Computed values

Compound	Symmetry	System	Method	Remark	Result
CaZr(AsO₄)₂ (332)	I4̄m2	top layer O, then O and 2 O	r2SCAN meta-GGA	-	filled surface states above valence top 0.38 eV; empty surface states below conduction bottom 0.91 eV; tensile surface stress averaged over directions -1.1 N/m
magnesium zinc selenide MgZnSe₂	Pmc2₁	V_Se, Wyckoff position 2a at (0, 0.17, 0.38), chemical potentials most favourable to the defect	r2SCAN+rVV10 with HSE06 band edges	-	formation energy with Fermi level in mid gap 2.25 eV
Ag₂Al₂Se₃S	C2	V_Se, at (0, 0.71, 0), Wyckoff 2a	r2SCAN with HSE06 band edges	-	transition level above valence band (+2/0) 0.81 eV; transition level below conduction band (+2/0) 1.69 eV; transition level above valence band (0/-1) 2.08 eV; transition level below conduction band (0/-1) 0.42 eV
Y2NiAlO6	P21/c	(001) surface, ending in half a plane of O over Y2O2, from the bulk band edges	HSE06 hybrid DFT	-	electron affinity 4.6 eV
platinum indium silicide Pt₅InSi	P4/mmm	V_Si (q = 0), Si-rich chemical potentials	r2SCAN meta-GGA	-	formation energy 4.6 eV
phenacite-type Ge₃N₄	-	V_N, 6h position, fractional coordinates 0.33, 0.3, 0.25	r2SCAN with HSE06 band edges	-	unpaired electrons (charge +1) 0.00; unpaired electrons (charge 0) 1; unpaired electrons (charge -1) 0.00; unpaired electrons (charge -2) 1
yttrium zirconium oxide YZr₄O₉	P1	(001) surface, top layer O, then Zr and O, from the bulk band edges	r2SCAN meta-GGA	-	ionization energy 2.6 eV
Li₅La₅Si₄N₁₂ (101)	P4̄b2	top layer Li, then La, N, LiSi (out of LiLaSiN₂) and N, from the bulk band edges	r2SCAN meta-GGA	-	ionization energy 3.7 eV
wurtzite AlN	P63mc	S on N's site next to Y on Al's site	HSE06 hybrid DFT	-	binding energy (positive if they attract) (S_N(+1) + Y_Al(0) → S_N–Y_Al(+1)) -0.31 eV; binding energy (positive if they attract) (S_N(0) + Y_Al(0) → S_N–Y_Al(0)) -0.08 eV
Ba-Ca-Ag compound BaCaAg	P2₁/c	(100) surface, top layer Ca, then Ag	r2SCAN meta-GGA	-	work function 2.8 eV
LiGe₂N₃ (010)	Cmc2₁	top layer LiGe₂N₂, then N, from the bulk band edges	r2SCAN meta-GGA	-	ionization energy 6.2 eV
Ni5Zn2Al	I4/mmm	(101) surface, ending in Zn over Ni and Al	r2SCAN meta-GGA	-	work function 4.4 eV
VTeS	C2/m	-	r2SCAN+rVV10	-	exfoliation energy 21.8 meV/Å²; exfoliation energy 77 meV/atom; layer states at Fermi level 0.40 per eV per atom; layer work function 5.26 eV; layer net moment 1.42 μB per formula unit
silver zinc vanadium oxide AgZnVO₄	I4̄	Sr_Ag, μi fixed by the host's decomposition phases	r2SCAN with HSE06 band edges	further charges may be stable	formation energy with Fermi level in mid gap 1.19 eV
RbSO₂F (001)	P2₁/m	top layer 2 O, then Rb, from the bulk band edges	r2SCAN meta-GGA	-	ionization energy 6.4 eV
InSbS₃	Pnma	In_Sb	r2SCAN+rVV10 with HSE06 band edges	-	emission width at 300 K (hole capture at charge -1) 0.42 eV
rubidium tin arsenide Rb₂SnAs₂	Ibam	(010) surface, top layer Rb, then As	r2SCAN+rVV10	-	surface energy 0.2 J/m2
Mn(OH)Br	C2/m	-	r2SCAN+U+rVV10	-	exfoliation energy 24.9 meV/Å²; exfoliation energy 69 meV/atom; layer ionisation energy 5.80 eV; layer electron affinity 2.06 eV; layer thickness between outermost nuclei 3.79 Å
Sr2CoN2	I4/mmm	(110) surface, ending in Sr2CoN2 over Sr2CoN2	r2SCAN meta-GGA	-	tensile surface stress averaged over directions 1.1 N/m
La₂Si₂O₇	P1	Hᵢ	r2SCAN with HSE06 band edges	-	transition level above valence band (+1/-1) 4.24 eV; transition level below conduction band (+1/-1) 1.92 eV
barium cobalt oxide BaCo₃O₆	C2/m	(101̄) surface, top layer 3 O, then BaCo₃	r2SCAN+U	-	filled surface states above valence top 0.43 eV; empty surface states below conduction bottom 0.64 eV; tensile surface stress averaged over directions 0.8 N/m
Ba₅Si₂N₆	P2₁2₁2₁	Nᵢ, μi fixed by the host's decomposition phases	r2SCAN with HSE06 band edges	-	formation energy with Fermi level at valence band top (charge -3) 7.58 eV
Cu₃PSe₄	I4̄2m	Zn_Cu, Wyckoff 4d, x = 0, y = 0.5, z = 0.25	HSE06 hybrid DFT	further charges may be stable	transition level above valence band (+1/0) 0.92 eV; transition level below conduction band (+1/0) 0.03 eV
Ba₂ZnGe₂O₇ (101)	P4̄2₁m	top layer O (out of GeO), then Ba, 2 O, Ge (out of GeO) and ZnO	r2SCAN meta-GGA	-	surface energy 0.8 J/m2